DFT results

Calculations on a Li–N defect pair (Li_Zn–N_O) in B4 zinc monoxide (charge -1, spin 1/2, about C3v symmetry, nucleus: Zn with 1 N at 1.93 Å and 3 O at 1.98 to 2.02 Å, 1.93 Å from the atom with the most spin, mean of 3 alike) with PBEsol on HSE06 geometries yield a quadrupole coupling constant of ⁶⁷Zn of -17.2 MHz and a Voronoi atomic spin population ρ of 0.022 electrons.
With DFT-HSE06, we obtain for a Te–Zn defect pair (Te_Si–Zn_Si) in c-elemental silicon (charge +1, spin 1/2, about Cs symmetry, nucleus: Zn with 3 Si at 2.32 to 2.39 Å and 1 Te at 2.69 Å, part of the defect, 2.39 Å from the atom with the most spin) (remark: probably depends on the cell's size; the sign means little, as η is near 1) a quadrupole coupling constant of ⁶⁷Zn of -37.2 MHz and an asymmetry parameter of the electric-field-gradient (EFG) tensor of 0.90.